- Ru on Ir's site in amorphous Ir45Ta55, mean over sites: RPBE on r2SCAN geometries (remark: not checked against measurements; a learned potential made the glass; only 2 sites gave a value; sites were chosen for an easy hop of the host's atom) E_bind to an adjacent Ir vacancy (> 0 for attraction) -0.07 eV, barrier to jump into a neighbouring Ir vacancy 0.86 eV
- two-atom system of uncharged V and La in free space, lowest state found, E(AB) − E(A) − E(B): scalar-relativistic r2SCAN (remark: not checked against measurements; r2SCAN's free V atom has a configuration that isn't the lowest in CCSD(T); r2SCAN's free La atom has a configuration that isn't the lowest in CCSD(T)) E_int at R = 1 Å 149.4 eV, E_int at R = 1.1 Å 94.43 eV, E_int at R = 1.2 Å 60.25 eV, E_int at R = 1.3 Å 37.72 eV, E_int at R = 1.4 Å 22.87 eV, E_int at R = 1.5 Å 13.20 eV
- CrB-type VB: r2SCAN (remark: not checked against measurements) total EPC strength λ 0.201, transport electron-phonon coupling constant λ_tr along a 0.197, λ_tr (∥ b) 0.205, transport electron-phonon coupling strength λ_tr for current along c 0.202, logarithmic mean phonon energy, ω_log 42.6 meV
- amorphous oxide with a metal composition of In:Ga:Zn = 1:3:2, Ga atom (neighbours O at 1.84, 1.85 and 1.90 Å; H at 1.53 Å; nearest metal Ga at 2.83 Å; 1.53 Å from the defect) at an O vacancy holding one H (charge -1; as H on metal; the missing O was bonded to 3 Ga; nearest metals Ga at 1.6 Å, Ga at 1.8 Å, Ga at 2.1 Å, Ga at 3.4 Å and Ga at 3.6 Å): r2SCAN (remark: such values missed their lab check; a learned potential made the glass; metals trap two of the electrons, and in HSE06 such forms are almost never as stable as charge +1) quadrupole interaction constant C_Q of the ⁷¹Ga nucleus -29.7 MHz, η_Q 0.70